DFT results

Formula  Space group  Theory  Calculated least direct gap [eV]
H4OSc2  R3m, #160  HSE06  0.92